{"formula": "In₂AlP₃", "sg": "No. 119", "xc": "hybrid DFT (HSE06)", "least vertical distance from the electrons' band to the next, near its edge, in HSE06, up to 5 eV [eV]": 0.35}
{"formula": "Zn₄SeS₃", "sg": "No. 121", "xc": "hybrid DFT (HSE06)", "least vertical distance from the electrons' band to the next, near its edge, in HSE06, up to 5 eV [eV]": 1.06}
{"formula": "SrGa₂Si₂O₈", "sg": "No. 62", "case": "carriers: electrons", "xc": "hybrid DFT (HSE06)", "least vertical distance from the electrons' band to the next, near its edge, in HSE06, up to 5 eV [eV]": 1.76}
{"formula": "Pb₂O₃", "sg": "No. 14", "xc": "hybrid DFT (HSE06)", "least vertical distance from the electrons' band to the next, near its edge, in HSE06, up to 5 eV [eV]": 0.87}